| formula | symmetry | method | remark | calculated energy band gap [eV] | observed |
|---|---|---|---|---|---|
| NaMnFeS$_3$ (sodium manganese iron sulfide) | #11 | HSE | - | 0.00 | - |
| BaSr3Cl8 | Pm-3m | r2SCAN+rVV10 | - | 5.71 | - |
| HgCoPu2O8 | Cmmm | r2SCAN+U | - | 0.67 | - |
| BaP$_3$ (barium phosphide) | #14 | HSE | - | 2.05 | - |
| F$_2$OSn | #29 | HSE | - | 4.15 | - |
| beta-gallium(III) selenide | #9 | GW (G0W0 from r2SCAN) | - | 2.45 | band gap = 1.96 eV (β, 300 K, indirect, electroabsorption) |
| RbMgPuSe3 | Cmcm | HSE | - | 2.73 | - |
| Li$_2$TaNbO$_6$ (lithium tantalum niobium oxide) | #99 | HSE | - | 3.56 | - |
| C$_7$H$_6$BrN$_5$ | #2 | r2SCAN+rVV10 | - | 3.40 | - |
| Ho2CdS4 | Fd-3m | GW (G0W0 from r2SCAN) | 4f levels left out | 2.64 | - |
| SmTbY$_2$N$_4$ (samarium terbium yttrium nitride) | #10 | HSE | 4f levels left out | 0.88 | - |
| Hf-Fe-Pt-Bi compound Hf$_2$FePtBi$_2$ | #122 | HSE | - | 0.71 | - |
| InGaSe$_3$ (indium gallium selenide) | #11 | HSE | - | 1.89 | - |
| PmCu3S3 | R-3 | HSE | 4f levels left out | 1.89 | - |
| Li$_2$MnO$_6$Po | #34 | HSE | - | 2.75 | - |
| orthorhombic CaBaO2 | Pnma | GW (G0W0 from r2SCAN) | - | 4.86 | - |
| Ba2HfS4 | P21/m | HSE | - | 3.44 | - |
| C14H13F3O5 | P-1 | HSE | - | 4.94 | - |
| Ba$_3$CaO$_6$Sb$_2$ | #164 | HSE | - | 0.00 | - |
| CaInVF$_6$ (calcium indium vanadium fluoride) | #149 | HSE | - | 3.24 | - |
| AlBCs$_2$S$_4$ | #70 | HSE | - | 4.23 | - |
| Fe$_6$NiGe$_6$ (iron nickel germanide) | #71 | HSE | - | 0.00 | - |
| K$_2$LiFeCl$_6$ (potassium lithium iron chloride) | #225 | HSE | - | 2.88 | - |
| Ca8AuP5 | I-4 | r²SCAN | - | 1.36 | - |